MS0 predicts that Ag2S2TeTi (#36) has a directionally averaged hole effective mass (harmonic mean) of 0.681 m₀.
r2SCAN+D3(BJ) gives C6H4BrNO (#4) (at 8 GPa) a directionally averaged hole effective mass (harmonic mean) of 2.155 m₀.
TASK gives the platinum nitride PtN2 (#205) (biaxially strained by +1.6% in the (001) plane) a directionally averaged hole effective mass (harmonic mean) of 0.215 m₀.
r2SCAN predicts that the copper gallium aluminum sulfide Cu2GaAlS4 (#82) ([110] axis strained uniaxially by +1.5%) has a directionally averaged hole effective mass (harmonic mean) of 0.676 m₀, a ΔE vs. the undeformed cell of 1.232 meV per atom and a uniaxial stress σ (positive in tension) of 1.522 GPa.
r2SCAN predicts that the sodium silver thallium fluoride Na2AgTlF6 (#146) (biaxially strained by -1% in the (11-20) plane) (remark: doubtful) has a directionally averaged hole effective mass (harmonic mean) of 8.286 m₀.
PBEsol gives Ge2LiP3 (#9) a directionally averaged hole effective mass (harmonic mean) of 0.246 m₀.
LDA predicts that the lithium rhodium selenide LiRhSe2 (#166) has a directionally averaged hole effective mass (harmonic mean) of 1.645 m₀.
EV93 predicts that As2O2S3Sr2 (#12) has a directionally averaged hole effective mass (harmonic mean) of 0.421 m₀.
mBEEF gives the indium sulfide InS (#58) (under +3% shear between [010] and [001]) a directionally averaged hole effective mass (harmonic mean) of 0.596 m₀.
TASK gives CuFPbSe (#129) a directionally averaged hole effective mass (harmonic mean) of 1.038 m₀.
HSE06 predicts that the barium bismuth hafnium oxide BaBi2HfO6 (#146) (under +2.25% shear between [0001] and [1-100]) (remark: doubtful) has a directionally averaged hole effective mass (harmonic mean) of 1.948 m₀.
TASK predicts that Cd4STe3 (#215) has a directionally averaged hole effective mass (harmonic mean) of 0.298 m₀.
HLE17 gives AgAl3As2Se2 (#115) (remark: doubtful) a directionally averaged hole effective mass (harmonic mean) of 0.499 m₀.
SCAN gives the lanthanum hafnium niobium oxide LaHfNbO6 (#149) (remark: doubtful) a directionally averaged hole effective mass (harmonic mean) of 1.971 m₀.
PBEsol+D3(BJ) gives C3H8ClNO4 (#14) (at 4 GPa) (remark: doubtful) a directionally averaged hole effective mass (harmonic mean) of 4.263 m₀.
PBEsol gives the cesium potassium rubidium telluride Cs3KRb2Te6 (#44) a directionally averaged hole effective mass (harmonic mean) of 1.190 m₀.
rev-vdW-DF2 gives Ga2SSe (#160) (biaxially strained by -1% in the (0001) plane) a directionally averaged hole effective mass (harmonic mean) of 0.321 m₀, a ΔE vs. the undeformed cell of 2.024 meV per atom and a mean in-plane stress σ∥ (positive = tensile) of -1.232 GPa.
LDA predicts that Al2GeSe (#122) (biaxially strained by -1.6% in the (001) plane) has a directionally averaged hole effective mass (harmonic mean) of 0.464 m₀.
PBEsol+D3(BJ) predicts that C3H6N6O5 (#14) (at 6 GPa) has a directionally averaged hole effective mass (harmonic mean) of 5.741 m₀.
PBEsol predicts that GeMg6O8 (#225) (biaxially strained by +0.8% in the (001) plane) (remark: doubtful) has a directionally averaged hole effective mass (harmonic mean) of 1.129 m₀.
LDA gives Kr (Im-3m) (remark: doubtful) a directionally averaged hole effective mass (harmonic mean) of 1.393 m₀.
LDA predicts that Bi2SSb2Te5 (#160) (under uniaxial strain of +2% in the [11-20] direction, other dimensions fixed) has a directionally averaged hole effective mass (harmonic mean) of 0.229 m₀.
r2SCAN+D4 predicts that 2H-GaS ([11-20] axis strained uniaxially by -0.75%) has a directionally averaged hole effective mass (harmonic mean) of 0.552 m₀.
HLE16 gives Cr2KO8RbSr (#160) (biaxially strained by +3% in the (0001) plane) (remark: doubtful) a directionally averaged hole effective mass (harmonic mean) of 5.023 m₀.